Simulation summary

When HfZr3O8 (Amm2) is calculated with rVV10, the calculated width of the largest electronic gap close to EF is 4.158 eV and the calculated E_LUMO − E_HOMO is 4.158 eV.

We ran HSE06 hybrid DFT on Ga-site Fe (site 1 of 2) in Ga2AlAs3 (P3m1) (1 out of 8) and found that its calculated width of the largest electronic gap close to EF is 0.870 eV, its calculated E_LUMO − E_HOMO is 0.870 eV, its total spin moment per cell is 5 μ_B and its largest local magnetic moment (spin contribution) is 3.746 μ_B.

We ran SCAN on a neutral O vacancy in Li2NiO2 (Immm) (45-atom cell) and found that its calculated width of the largest electronic gap close to EF is 1.308 eV and its calculated E_LUMO − E_HOMO is 1.308 eV.

When Bi substituting for Sn in Pb2SnO4 (P42/mbc) (1 in 4) is calculated with HSE06 hybrid DFT, the calculated width of the largest electronic gap close to EF is 1.917 eV and the calculated E_LUMO − E_HOMO is 0.000 eV.